Computed values

A (111) slab of Ni₆Pd₂N in #225 (d_slab = 12.7 Å) was studied in BLYP, where its workfunction equals 4.61 eV.